Relaxed structures from a DFT study of these cases:
- an N vacancy with added 2 H near the interface of Al2O3 on Al0.25Ga0.75N(0001)
- an N vacancy near the interface of Al2O3 on Al0.25Ga0.75N(0001)

They can include metastable forms and reference structures, such as a clean host or a free molecule. Learned potentials proposed many of the starting structures, and made any amorphous part.

A periodic cell (Al71Ga56H6N74O79, charge -2, net moment 1 μB), relaxed in r2SCAN:
286
Lattice="11.4785 0 0 -0.4415 11.47 0 -0.3357 -0.4538 23.5157" pbc="T T T"
N 3.498 0.886 0.004
N 5.58 3.18 0.022
N 0.801 10.092 0.049
N 8.728 2.4 0.138
N 2.53 4.001 0.114
N 10.953 4.8 0.104
N 7.847 5.5 0.053
N 0.362 1.684 0.183
N 4.714 6.295 0.188
N 6.924 8.596 0.172
N 3.953 9.333 0.243
N 6.543 0.166 0.302
N 1.742 7.084 0.268
N 10.044 7.847 0.319
N 9.116 10.923 0.319
Al 5.18 1.46 0.718
Ga 2.186 2.179 0.722
Ga 10.484 3.009 0.743
Ga 7.355 3.723 0.681
Ga 4.324 4.468 0.758
Ga 1.224 5.258 0.804
Ga 9.577 6.002 0.808
Ga 6.542 6.765 0.774
Al 3.492 7.576 0.84
Ga 0.361 8.354 0.85
Ga 2.567 10.625 0.756
Ga 10.961 11.343 0.802
Al 8.291 0.723 0.873
Ga 8.671 9.093 0.898
Al 5.671 9.838 0.851
N 8.258 0.683 2.745
N 5.188 1.391 2.655
N 2.169 2.167 2.689
N 10.535 2.969 2.693
N 7.415 3.728 2.669
N 4.325 4.492 2.711
N 6.534 6.797 2.725
N 3.409 7.559 2.724
N 5.674 9.888 2.731
N 2.565 10.668 2.709
N 10.966 11.371 2.741
N 1.254 5.305 2.753
N 9.627 6.014 2.757
N 0.41 8.307 2.788
N 8.738 9.089 2.809
Al 6.523 0.177 3.325
Al 3.46 0.93 3.329
Ga 8.753 2.476 3.345
Ga 5.654 3.199 3.305
Ga 2.562 3.972 3.347
Ga 3.882 9.364 3.347
Ga 0.385 1.696 3.359
Ga 10.966 4.745 3.382
Ga 7.847 5.503 3.355
Ga 4.764 6.281 3.353
Al 1.698 7.044 3.379
Ga 10.086 7.807 3.387
Ga 6.966 8.576 3.404
Ga 0.827 10.116 3.403
Ga 9.184 10.889 3.39
N 6.563 0.158 5.212
N 3.439 0.891 5.233
N 5.676 3.222 5.249
N 0.348 1.716 5.314
N 8.816 2.473 5.297
N 2.57 3.965 5.295
N 10.955 4.702 5.339
N 7.839 5.543 5.304
N 4.819 6.309 5.307
N 1.689 7.031 5.275
N 10.066 7.836 5.335
N 7.018 8.551 5.35
N 3.864 9.384 5.292
N 0.864 10.127 5.346
N 9.21 10.826 5.337
Ga 8.324 0.673 5.908
Ga 5.221 1.425 5.861
Al 10.538 2.951 5.945
Ga 7.444 3.728 5.909
Ga 4.344 4.496 5.894
Ga 9.634 6.023 5.925
Al 6.555 6.797 5.91
Ga 3.454 7.58 5.923
Al 8.762 9.079 5.933
Ga 5.658 9.857 5.913
Al 2.592 10.642 5.945
Ga -0.053 -0.088 5.973
Ga 2.144 2.173 5.973
Ga 1.255 5.245 5.961
Ga 0.381 8.33 5.953
N 5.271 1.444 7.762
N 10.539 2.898 7.85
N 4.296 4.475 7.835
N 6.562 6.789 7.794
N 8.784 9.088 7.825
N 2.628 10.62 7.837
N -0.008 -0.059 7.929
N 8.356 0.696 7.853
N 2.116 2.201 7.941
N 7.485 3.697 7.856
N 1.29 5.213 7.939
N 9.653 6.012 7.866
N 3.464 7.616 7.871
N 0.388 8.326 7.903
N 5.615 9.849 7.854
Al 8.788 2.438 8.447
Ga 5.673 3.211 8.424
Ga 4.782 6.281 8.415
Ga 6.991 8.599 8.445
Ga 6.571 0.174 8.456
Al 0.38 1.685 8.549
Al 2.603 3.934 8.503
Ga 10.94 4.711 8.504
Ga 7.873 5.512 8.471
Ga 1.712 7.048 8.516
Ga 10.095 7.793 8.515
Al 3.882 9.374 8.496
Ga 9.244 10.873 8.499
Ga 0.888 10.114 8.565
Ga 3.557 0.941 8.656
N 8.787 2.455 10.329
N 4.782 6.235 10.329
N 6.555 0.15 10.386
N 5.617 3.213 10.36
N 2.652 3.939 10.431
N 7.833 5.503 10.421
N 6.96 8.653 10.379
N 3.867 9.367 10.395
N 9.258 10.861 10.443
N 0.266 1.698 10.487
N 10.889 4.691 10.475
N 1.711 7.023 10.49
N 10.088 7.753 10.467
N 0.92 10.063 10.541
Ga 4.987 1.354 10.817
Ga 7.398 3.669 10.899
Ga 1.243 5.203 10.897
Ga 8.304 0.663 11.032
Al 10.443 2.939 11.04
Al 4.409 4.503 10.986
Ga 6.516 6.823 10.961
Ga 3.521 7.546 11.003
Ga 8.763 9.095 10.998
Al 5.62 9.893 10.978
Ga -0.023 -0.176 11.188
Ga 1.982 2.26 11.203
Ga 9.554 5.996 11.175
Ga 0.367 8.266 11.152
Al 2.612 10.534 11.317
H 2.517 0.794 11.53
H 4.447 0.053 11.768
H 8.369 0.694 12.57
O 7.332 3.338 12.744
O 4.808 4.798 12.716
O 1.105 5.086 12.727
O 6.611 7.259 12.739
O 5.416 9.774 12.728
O 4.575 2.169 12.848
O 3.859 7.38 12.818
O 9.055 8.957 12.834
O 10.368 3.026 12.873
O 9.023 6.096 13.024
O -0.268 10.76 13.013
O 1.748 2.599 13.086
O 0.216 7.93 13.077
O 2.515 10.517 13.135
Al 5.671 3.398 13.553
Al 8.158 7.628 13.553
Al 8.75 2.848 13.728
Al 0.425 3.69 13.722
Al 5.318 8.182 13.696
Al 4.224 10.643 13.745
Al 0.812 6.439 13.809
Al 3.961 5.909 13.871
Al 10.558 9.231 13.944
Al 3.227 2.325 14.012
Al 1.125 11.166 14.237
O 8.63 1.293 14.632
O -0.378 5.36 14.626
O 2.356 6.197 14.701
O 5.471 0.391 14.755
O 4.016 3.791 14.839
Al 9.306 5.693 14.814
O 6.964 8.504 14.761
O 4.308 9.262 14.868
O 2.993 0.855 15.031
O 5.088 6.708 14.954
O 9.585 7.586 15.015
O 0.381 0.81 15.077
O 6.568 2.932 15.084
O 8.98 3.936 15.058
O 9.432 10.197 15.123
O 0.686 9.68 15.179
Al 10.114 0.452 15.264
Al 6.966 1.086 15.392
O 0.799 3.387 15.451
O 7.516 5.839 15.554
Al 7.966 9.526 15.838
Al 6.487 7.211 16.025
Al 7.447 4.127 16.178
Al 4.428 0.781 16.295
Al -0.139 4.751 16.377
O 7.205 10.994 16.379
Al 2.311 6.38 16.458
Al 4.016 9.034 16.541
Al 0.512 1.932 16.55
Al 4.316 3.941 16.584
O 10.261 1.283 16.793
O 9.726 5.688 16.843
O 2.484 8.129 16.751
Al 0.959 9.14 16.806
O 0.703 6.155 16.943
Al 9.625 7.478 16.916
O 6.091 1.327 16.997
O 7.965 8.173 17.004
O 3.799 2.33 17.11
O 5.901 4.455 17.249
O 5.287 7.948 17.23
O 3.24 5.168 17.339
O 10.781 8.782 17.33
O 3.897 10.678 17.261
O -0.26 3.409 17.579
O 8.441 3.703 17.672
Al 7.114 0.29 17.894
O 1.475 1.339 17.995
Al 9.564 2.389 17.958
O 1.551 9.83 18.387
O 8.434 1.1 18.638
Al 9.054 5.247 18.565
Al 3.259 2.259 18.794
O 9.704 7.123 18.885
Al 5.047 7.59 18.949
Al 10.245 9.204 19
Al 1.49 -0.062 19.11
Al 5.872 4.556 19.071
O 5.86 10.707 19.06
O 2.081 3.599 19.209
O 8.649 10.028 19.201
Al 4.042 10.583 19.182
O -0.662 10.926 19.193
Al 0.248 3.349 19.342
Al 2.903 5.232 19.256
O 4.633 5.93 19.338
O 3.723 8.741 19.255
O 1.674 6.575 19.381
Al 9.802 0.385 19.55
O 3.379 0.55 19.451
O 10.505 2.06 19.492
O 4.772 3.195 19.531
O 10.621 4.843 19.512
Al 1.93 8.378 19.532
O 7.512 5.133 19.582
Al -0.194 6.577 19.691
Al 7.072 9.62 19.712
O 6.482 8.018 19.799
O 0.108 8.435 19.958
O 1.568 -0.328 21.018
O 6.705 1.997 21.204
O 0.529 3.511 21.216
O 3.023 5.039 21.176
O 3.965 10.542 21.169
O 9.261 0.521 21.279
O 2.041 8.604 21.345
O 3.392 2.207 21.426
Al 5.215 2.849 21.424
O 5.781 4.677 21.412
Al 3.172 0.385 21.549
O 8.921 3.769 21.465
Al 7.58 5.051 21.519
O 10.816 6.293 21.458
O 7.205 9.689 21.484
O 8.01 6.85 21.595
O 4.81 7.568 21.585
O 9.996 9.199 21.599
Al 0.461 9.526 21.626
Al 10.581 4.468 21.707
Al 6.614 7.997 21.748
Al 8.323 2.04 21.762
Al 2.223 3.552 21.753
Al 4.456 5.818 21.836
Al 3.664 8.936 21.898
Al 9.621 7.46 22.011
Al 8.725 10.395 22.02
H 0.024 1.206 22.676
H 6.238 -0.306 22.792
H 1.368 6.65 22.763

A periodic cell (Al71Ga56H6N74O79, charge -3), relaxed in r2SCAN:
286
Lattice="11.4785 0 0 -0.4415 11.47 0 -0.3357 -0.4538 23.5157" pbc="T T T"
N 3.496 0.886 0.001
N 5.584 3.177 0.022
N 0.799 10.094 0.04
N 8.728 2.399 0.136
N 2.531 3.998 0.111
N 10.954 4.799 0.091
N 7.85 5.497 0.053
N 0.36 1.684 0.173
N 4.72 6.293 0.172
N 6.928 8.595 0.167
N 3.956 9.334 0.235
N 6.543 0.166 0.292
N 1.743 7.082 0.251
N 10.045 7.846 0.305
N 9.114 10.921 0.308
Al 5.18 1.457 0.718
Ga 2.186 2.178 0.718
Ga 10.483 3.009 0.737
Ga 7.355 3.719 0.683
Ga 2.568 10.623 0.747
Ga 4.327 4.468 0.752
Ga 1.224 5.255 0.794
Ga 9.58 6.002 0.801
Ga 6.543 6.765 0.77
Al 3.495 7.572 0.822
Ga 0.36 8.351 0.834
Al 5.674 9.838 0.845
Ga 10.956 11.343 0.791
Al 8.289 0.72 0.87
Ga 8.673 9.091 0.892
N 5.182 1.386 2.647
N 8.25 0.679 2.739
N 2.164 2.162 2.677
N 10.528 2.965 2.682
N 7.409 3.722 2.666
N 4.325 4.486 2.701
N 1.248 5.299 2.737
N 9.62 6.01 2.745
N 6.532 6.795 2.716
N 3.406 7.55 2.701
N 5.675 9.888 2.719
N 2.559 10.661 2.694
N 10.955 11.37 2.723
N 0.402 8.298 2.766
N 8.735 9.087 2.799
Al 6.514 0.176 3.334
Al 3.454 0.923 3.327
Ga 5.648 3.188 3.313
Ga 2.56 3.968 3.341
Ga 4.76 6.277 3.349
Ga 3.883 9.354 3.329
Ga 0.38 1.693 3.356
Ga 8.747 2.47 3.35
Ga 10.96 4.741 3.375
Ga 7.84 5.497 3.355
Al 1.694 7.04 3.364
Ga 10.079 7.802 3.382
Ga 6.961 8.576 3.405
Ga 0.813 10.11 3.382
Ga 9.175 10.888 3.393
N 6.543 0.159 5.215
N 3.423 0.876 5.218
N 5.663 3.203 5.248
N 1.68 7.027 5.248
N 0.339 1.713 5.296
N 8.806 2.467 5.292
N 2.564 3.962 5.275
N 10.943 4.696 5.319
N 7.826 5.534 5.296
N 4.813 6.304 5.29
N 10.049 7.829 5.319
N 7.008 8.55 5.341
N 3.864 9.365 5.255
N 0.832 10.114 5.306
N 9.194 10.828 5.329
Ga 8.301 0.668 5.929
Ga 5.189 1.41 5.906
Al 10.531 2.945 5.948
Ga 7.429 3.716 5.921
Ga 4.34 4.489 5.895
Ga 1.245 5.243 5.948
Ga 9.622 6.015 5.924
Al 6.545 6.796 5.911
Ga 3.443 7.573 5.92
Ga 0.368 8.32 5.944
Al 8.751 9.079 5.936
Ga 5.642 9.857 5.923
Al 2.569 10.607 5.904
Ga -0.062 -0.088 5.973
Ga 2.139 2.167 5.982
N 2.579 10.503 7.743
N 5.205 1.424 7.804
N 10.533 2.896 7.84
N 4.303 4.476 7.815
N 6.557 6.795 7.786
N 8.772 9.094 7.821
N -0.017 -0.056 7.914
N 8.327 0.696 7.862
N 2.11 2.216 7.914
N 7.47 3.684 7.857
N 1.268 5.219 7.897
N 9.635 6.001 7.853
N 3.453 7.586 7.853
N 0.356 8.295 7.875
N 5.595 9.849 7.852
Ga 4.778 6.274 8.421
Ga 6.52 0.188 8.518
Al 8.788 2.435 8.458
Ga 5.645 3.185 8.458
Al 2.598 3.956 8.49
Ga 10.934 4.708 8.502
Ga 7.856 5.505 8.47
Ga 1.697 7.041 8.516
Ga 10.072 7.786 8.511
Ga 6.976 8.613 8.454
Al 3.855 9.35 8.491
Ga 0.865 10.084 8.549
Ga 9.236 10.888 8.513
Al 0.406 1.691 8.563
Ga 3.46 0.799 8.729
N 8.827 2.468 10.335
N 4.801 6.274 10.326
N 6.51 0.193 10.426
N 5.65 3.278 10.376
N 2.663 4.103 10.363
N 7.835 5.524 10.411
N 6.956 8.687 10.382
N 3.851 9.333 10.384
N 9.274 10.898 10.45
N 0.371 1.738 10.474
N 10.887 4.707 10.47
N 1.686 7.04 10.481
N 10.05 7.749 10.456
N 0.852 9.984 10.498
Ga 7.431 3.683 10.888
Ga 1.242 5.219 10.895
Ga 8.278 0.678 11.033
Ga 4.759 1.536 11.016
Al 10.518 2.928 11.027
Al 4.414 4.554 10.97
Ga 6.521 6.854 10.951
Ga 3.502 7.543 11.018
Ga 8.763 9.133 10.988
Al 5.577 9.929 10.976
Ga 0.33 8.254 11.131
Ga 0.055 -0.126 11.159
Ga 2.328 2.22 11.15
Ga 9.548 6 11.159
Al 2.564 10.58 11.22
H 2.233 0.566 11.54
H 4.417 0.058 11.753
H 8.39 0.743 12.573
O 4.838 4.772 12.717
O 1.107 5.1 12.739
O 6.605 7.248 12.742
O 5.386 9.729 12.723
O 7.439 3.402 12.757
O 3.827 7.292 12.835
O 9.047 8.973 12.829
O 10.443 3.022 12.876
O 9.031 6.117 13.016
O -0.262 10.776 13.003
O 4.775 2.136 13.112
O 1.865 2.619 13.104
O 0.198 7.94 13.071
O 2.523 10.492 13.133
Al 5.809 3.458 13.547
Al 8.147 7.645 13.542
Al 8.839 2.86 13.728
Al 0.522 3.648 13.69
Al 5.27 8.132 13.681
Al 4.213 10.615 13.738
Al 0.814 6.459 13.809
Al 3.94 5.812 13.932
Al 10.565 9.265 13.904
Al 3.309 2.373 14.063
Al 1.155 11.176 14.194
O 8.657 1.318 14.65
O -0.372 5.441 14.675
O 2.324 6.226 14.75
O 5.516 0.29 14.809
Al 9.315 5.716 14.791
O 6.955 8.503 14.766
O 3.946 3.956 14.88
O 4.275 9.217 14.863
O 5.088 6.681 14.962
O 9.549 7.599 15.027
O 0.405 0.823 15.066
O 3.033 0.881 15.059
O 6.585 2.966 15.122
O 9.026 3.952 15.072
O 9.446 10.2 15.115
O 0.702 9.708 15.183
Al 10.139 0.451 15.261
Al 6.979 1.091 15.385
O 0.779 3.405 15.45
O 7.526 5.842 15.556
Al 7.974 9.524 15.824
Al 6.478 7.208 16.012
Al 7.482 4.142 16.194
Al 4.456 0.767 16.286
Al -0.159 4.756 16.374
O 7.251 11.002 16.391
Al 0.529 1.939 16.533
Al 2.278 6.374 16.5
Al 4.003 9.019 16.535
Al 4.336 3.993 16.602
O 10.291 1.265 16.804
O 2.463 8.124 16.799
Al 0.96 9.17 16.804
O 9.715 5.705 16.884
Al 9.608 7.49 16.909
O 6.109 1.328 17.003
O 7.959 8.193 17.024
O 3.836 2.361 17.098
O 0.703 6.093 17.066
O 5.278 7.938 17.234
O 5.923 4.49 17.277
O 10.792 8.773 17.333
O 3.905 10.666 17.269
O 3.261 5.203 17.39
O -0.264 3.405 17.584
O 8.457 3.699 17.691
Al 7.137 0.292 17.889
O 1.5 1.358 17.996
Al 9.587 2.384 17.955
O 1.563 9.849 18.394
O 8.449 1.104 18.648
Al 9.063 5.251 18.579
Al 3.26 2.263 18.764
O 9.711 7.145 18.923
Al 5.052 7.589 18.949
Al 10.25 9.192 19.002
Al 1.498 -0.049 19.109
Al 5.883 4.561 19.089
O 5.875 10.711 19.058
O 2.091 3.602 19.22
O 8.664 10.031 19.22
Al 4.054 10.591 19.169
O -0.65 10.924 19.191
Al 0.26 3.349 19.337
Al 2.912 5.238 19.27
O 3.737 8.748 19.276
O 4.647 5.938 19.391
O 1.699 6.587 19.427
Al 9.815 0.383 19.549
O 3.393 0.561 19.452
O 10.525 2.054 19.5
O 4.778 3.2 19.54
O 10.627 4.84 19.536
Al 1.944 8.391 19.528
O 7.525 5.134 19.599
Al -0.172 6.58 19.678
Al 7.08 9.614 19.7
O 6.49 8.014 19.798
O 0.126 8.446 19.961
O 1.572 -0.313 21.019
O 6.707 1.99 21.209
O 0.537 3.504 21.219
O 3.029 5.034 21.189
O 3.979 10.555 21.173
O 9.272 0.524 21.282
O 2.05 8.625 21.346
O 3.403 2.207 21.439
Al 5.219 2.847 21.42
O 5.794 4.669 21.42
Al 3.181 0.39 21.542
O 8.925 3.765 21.469
Al 7.588 5.048 21.525
O 10.834 6.299 21.458
O 7.205 9.689 21.477
O 8.015 6.848 21.599
O 4.82 7.576 21.593
O 10.001 9.201 21.596
Al 0.468 9.533 21.615
Al 10.589 4.472 21.684
Al 6.621 7.998 21.743
Al 8.327 2.037 21.759
Al 2.23 3.547 21.751
Al 4.469 5.821 21.814
Al 3.676 8.946 21.888
Al 9.63 7.46 21.996
Al 8.725 10.393 22.009
H 0.024 1.21 22.667
H 1.365 6.644 22.746
H 6.236 -0.302 22.782

A periodic cell (Al71Ga56H6N74O79, charge +2, net moment 1 μB), relaxed in r2SCAN:
286
Lattice="11.4785 0 0 -0.4415 11.47 0 -0.3357 -0.4538 23.5157" pbc="T T T"
N 3.501 0.904 -0.001
N 5.593 3.188 0.031
N 2.542 4.001 0.08
N 7.876 5.503 0.084
N 0.813 10.098 0.072
N 0.369 1.685 0.205
N 8.751 2.407 0.173
N 10.973 4.79 0.17
N 4.723 6.301 0.23
N 6.933 8.603 0.193
N 6.548 0.169 0.32
N 1.747 7.082 0.286
N 10.061 7.848 0.33
N 3.953 9.332 0.263
N 9.13 10.94 0.319
Al 5.188 1.458 0.724
Ga 2.19 2.189 0.717
Ga 7.378 3.729 0.706
Ga 10.497 2.997 0.791
Ga 4.324 4.473 0.765
Ga 1.254 5.256 0.823
Ga 9.592 6.013 0.842
Ga 6.559 6.772 0.794
Ga 2.576 10.632 0.762
Ga 10.968 11.342 0.817
Al 8.296 0.722 0.887
Al 3.494 7.581 0.866
Ga 0.371 8.357 0.864
Ga 8.683 9.106 0.898
Al 5.673 9.84 0.865
N 5.182 1.392 2.667
N 2.162 2.166 2.695
N 10.528 2.961 2.731
N 7.412 3.724 2.69
N 4.32 4.485 2.72
N 6.533 6.793 2.744
N 3.404 7.557 2.749
N 5.666 9.885 2.749
N 2.561 10.668 2.723
N 8.252 0.678 2.762
N 1.256 5.296 2.769
N 9.625 6.01 2.784
N 0.404 8.3 2.803
N 8.733 9.087 2.816
N 10.958 11.364 2.759
Al 6.515 0.173 3.33
Al 3.453 0.929 3.328
Ga 5.649 3.196 3.309
Ga 2.559 3.966 3.349
Ga 0.378 1.687 3.362
Ga 8.743 2.466 3.362
Ga 10.964 4.741 3.393
Ga 7.842 5.5 3.368
Ga 4.76 6.279 3.354
Al 1.691 7.038 3.387
Ga 10.078 7.806 3.391
Ga 6.959 8.575 3.408
Ga 3.877 9.361 3.353
Ga 0.819 10.108 3.4
Ga 9.172 10.884 3.397
N 6.539 0.153 5.229
N 3.421 0.885 5.252
N 0.324 1.7 5.325
N 8.792 2.459 5.319
N 5.662 3.217 5.264
N 2.552 3.956 5.305
N 7.819 5.533 5.32
N 4.798 6.3 5.314
N 1.67 7.015 5.286
N 10.041 7.823 5.342
N 3.843 9.374 5.309
N 10.937 4.688 5.352
N 6.989 8.545 5.362
N 0.837 10.109 5.351
N 9.179 10.819 5.352
Ga 5.212 1.426 5.841
Ga 8.296 0.663 5.921
Ga 2.107 2.172 5.931
Al 10.512 2.939 5.95
Ga 7.433 3.722 5.916
Ga 4.328 4.493 5.886
Ga 9.614 6.008 5.923
Al 6.533 6.788 5.913
Ga 3.433 7.565 5.917
Ga 0.352 8.306 5.938
Al 8.734 9.064 5.93
Ga 5.636 9.85 5.915
Al 2.559 10.621 5.916
Ga -0.084 -0.108 5.959
Ga 1.229 5.234 5.956
N 5.241 1.453 7.784
N 4.272 4.47 7.831
N 6.527 6.776 7.808
N 8.74 9.059 7.827
N 2.573 10.613 7.843
N -0.059 -0.095 7.923
N 8.298 0.678 7.887
N 2.076 2.182 7.941
N 10.508 2.871 7.864
N 7.466 3.683 7.875
N 1.259 5.184 7.939
N 9.624 5.982 7.868
N 3.427 7.605 7.878
N 0.351 8.286 7.893
N 5.572 9.853 7.876
Ga 3.5 0.938 8.392
Ga 5.657 3.238 8.415
Ga 4.749 6.274 8.414
Ga 6.949 8.585 8.441
Ga 6.518 0.167 8.479
Al 0.326 1.642 8.53
Al 8.759 2.418 8.47
Al 2.583 3.93 8.478
Ga 10.908 4.685 8.505
Ga 7.848 5.504 8.475
Ga 1.676 7.014 8.504
Ga 10.051 7.763 8.498
Al 3.838 9.36 8.472
Ga 0.809 10.062 8.53
Ga 9.187 10.839 8.483
N 4.73 6.239 10.342
N 8.77 2.417 10.372
N 5.626 3.284 10.352
N 2.652 3.881 10.394
N 7.802 5.511 10.436
N 10.019 7.706 10.447
N 6.884 8.656 10.382
N 3.776 9.401 10.378
N 9.173 10.812 10.429
N 6.435 0.173 10.451
N 0.255 1.609 10.474
N 10.866 4.645 10.484
N 1.677 6.961 10.485
N 0.798 9.952 10.505
Ga 7.416 3.693 10.934
Ga 1.225 5.133 10.894
H 2.791 0.68 10.96
Ga 5.177 1.55 10.999
Al 4.372 4.513 11
Ga 6.466 6.822 10.962
Ga 3.467 7.542 10.987
Ga 8.698 9.042 11.005
Al 5.537 9.876 10.963
Ga 8.273 0.628 11.051
Ga 1.988 2.183 11.087
Al 10.451 2.886 11.064
Ga 0.282 8.146 11.141
Ga -0.559 11.203 11.143
Ga 9.533 5.961 11.18
Al 2.428 10.374 11.261
H 8.294 0.51 12.588
O 1.149 4.914 12.725
O 6.502 7.26 12.746
O 5.197 9.88 12.675
O 4.601 2.005 12.789
O 7.311 3.274 12.753
O 4.744 4.73 12.754
O 3.821 7.482 12.805
O 8.976 8.822 12.825
O 1.84 2.329 12.903
O 10.437 2.943 12.903
O -0.365 10.514 12.92
O 9.022 6.021 13.043
O 0.165 7.704 13.025
O 2.488 10.693 13.033
H 6.781 -0.042 13.441
Al 5.633 3.292 13.63
Al 8.059 7.517 13.56
Al 8.777 2.86 13.744
Al 0.589 3.479 13.693
Al 5.26 8.344 13.705
Al 4.032 6.013 13.792
Al 0.857 6.272 13.809
Al 4.141 10.911 13.89
Al 10.462 8.985 13.962
O 6.189 0.33 14.115
Al 0.954 10.812 14.082
Al 3.073 2.291 14.221
O 8.771 1.281 14.58
O 2.438 6.091 14.631
O -0.225 5.13 14.749
O 6.943 8.553 14.723
Al 9.383 5.666 14.821
O 4.199 3.569 14.902
O 4.37 9.496 14.931
O 0.56 0.605 15.009
O 3.675 0.73 15.035
O 8.973 3.966 15.048
O 5.033 6.831 14.972
O 9.624 7.545 14.998
O 6.691 2.884 15.102
O 0.641 9.366 15.072
O 9.455 10.173 15.073
Al 10.246 0.421 15.195
O 1.54 2.966 15.176
Al 7.132 1.108 15.383
O 7.509 5.893 15.531
Al 7.977 9.562 15.787
Al 6.479 7.272 16.025
Al 7.458 4.169 16.152
Al 2.483 6.468 16.348
O 7.289 11.038 16.366
Al 0.74 1.92 16.457
O 10.42 1.494 16.58
Al 4.305 3.918 16.645
Al -0.085 5.104 16.562
Al 4.095 9.127 16.592
Al 4.308 0.842 16.708
O 0.758 6.647 16.691
O 2.653 8.17 16.654
Al 0.918 8.785 16.743
O 9.758 5.764 16.822
O 6.051 1.204 16.872
Al 9.562 7.542 16.953
O 7.929 8.218 16.957
O 0.209 3.568 17.349
O 5.917 4.441 17.253
O 3.18 5.173 17.303
O 5.332 8.005 17.262
O 10.695 8.845 17.317
O 3.809 2.393 17.395
O 3.926 10.682 17.431
O 8.516 3.759 17.623
O 1.549 1.126 17.795
Al 9.566 2.381 17.814
Al 7.127 0.261 17.875
O 1.505 9.672 18.322
O 8.494 1.111 18.507
Al 9.068 5.28 18.58
O 9.656 7.12 18.876
Al 1.551 -0.15 18.992
Al 5.071 7.604 18.973
Al 10.285 9.285 18.996
Al 5.935 4.594 19.078
O 5.917 10.738 19.106
Al 3.478 2.321 19.171
Al 0.333 3.424 19.234
O 8.681 10.08 19.208
O -0.624 10.979 19.191
O 10.581 2.142 19.269
O 2.18 3.594 19.302
O 10.732 4.901 19.268
Al 2.911 5.282 19.261
O 4.656 5.923 19.285
O 1.637 6.569 19.316
O 3.734 8.724 19.321
Al 4.11 10.549 19.314
O 3.422 0.515 19.478
Al 9.856 0.455 19.515
Al 1.922 8.364 19.547
O 4.977 3.2 19.648
O 7.558 5.135 19.599
Al -0.232 6.602 19.709
Al 7.125 9.629 19.739
O 6.506 8.038 19.82
O 0.078 8.421 19.977
O 1.606 -0.384 20.988
O 9.343 0.583 21.25
O 0.513 3.555 21.166
O 3.047 5.094 21.179
O 3.992 10.522 21.223
O 6.767 1.977 21.265
O 3.395 2.219 21.311
O 10.755 6.232 21.431
O 2.032 8.556 21.364
Al 5.327 2.888 21.518
O 8.97 3.782 21.468
O 5.826 4.726 21.477
O 7.245 9.711 21.504
Al 3.166 0.363 21.552
Al 7.619 5.078 21.558
O 8.017 6.868 21.617
O 4.832 7.565 21.603
O 10.019 9.212 21.629
Al 0.472 9.522 21.648
Al 2.22 3.59 21.703
Al 8.378 2.057 21.806
Al 10.606 4.442 21.819
Al 6.63 8.02 21.771
Al 4.479 5.832 21.891
Al 3.658 8.904 21.917
Al 9.628 7.47 22.023
Al 8.766 10.437 22.012
H 0.014 1.209 22.699
H 6.249 -0.308 22.81
H 1.394 6.654 22.781
